Computed values

According to HSE, the (001) surface plane of orthorhombic molybdenum nickel boride (MoNiB2) [#62] (13.4-Å-thick slab) has a calculated VBM–CBM gap of 0.00 eV.
According to HISS, tetragonal intermetallic TaMo2 [#123] has a calculated VBM–CBM gap of 0.00 eV.
At the HSE level, the (001) surface plane of orthorhombic uranium technetium carbide (UTcC2) [#62] (5.5-Å-thick slab) shows a calculated VBM–CBM gap of 0.00 eV.
At the HSE level, the (010) surface of Sr6SeTe5 [C2/m] (20.8 Å film) shows a calculated VBM–CBM gap of 2.18 eV.
According to WC, the (001) surface plane of tetragonal lanthanum palladium germanide (LaPd4Ge2) [#136] (7.9-Å-thick slab) has a calculated VBM–CBM gap of 0.00 eV.
According to HSE, the (110) surface plane of cubic vanadium rhodium antimonide (VRhSb) [#216] (6.4-Å-thick slab) has a calculated VBM–CBM gap of 0.00 eV.
At the r²SCAN level, the (100) surface plane of tetragonal cesium uranium oxide (Cs2UO4) [#139] (6.5-Å-thick slab) shows a calculated VBM–CBM gap of 0.61 eV.
According to sX-LDA, the (010) surface plane of orthorhombic francium rubidium bromide (Fr4RbBr5) [#71] (7.3-Å-thick slab) has a calculated VBM–CBM gap of 4.64 eV.
According to HSE03, the (11-20) surface plane of rhombohedral intermetallic Ru5Ni2 [#166] (6.6-Å-thick slab) has a calculated VBM–CBM gap of 0.00 eV.
At the HSE level, the (010) surface plane of monoclinic lithium gold phosphide (LiAuP2) [#12] (4.8-Å-thick slab) shows a calculated VBM–CBM gap of 1.90 eV.
Measurements on bulk V5Si3 (I4/mcm) find a band gap of 0 eV (metallic, no gap). At the HSEsol level, the (101) surface plane of tetragonal vanadium silicide (V5Si3) [#140] (10.4-Å-thick slab) shows a calculated VBM–CBM gap of 0.00 eV.
At the HSEsol+SOC level, monoclinic intermetallic Sr2AuCu [#11] shows a calculated VBM–CBM gap of 0.00 eV.
According to HSE, the (010) surface plane of orthorhombic MgZr3Pt2PdAl2 [#38] (6.2-Å-thick slab) has a calculated VBM–CBM gap of 0.00 eV.
At the r²SCAN level, a thin film exposing the (0001) face of intermetallic CrAl3 (thickness of about 9 Å, with substitution of the outermost Al by Zn) shows a calculated VBM–CBM gap of 0.00 eV.
At the GGA-PBEsol level, the (110) surface plane of tetragonal ordered LaSe0.8S0.2 [#139] (9.0-Å-thick slab) shows a calculated VBM–CBM gap of 0.00 eV.
According to PBEsol+DMFT, the (010) surface plane of orthorhombic cobalt chromium phosphide (CoCrP2) [#26] (11.5-Å-thick slab) has a calculated VBM–CBM gap of 0.00 eV.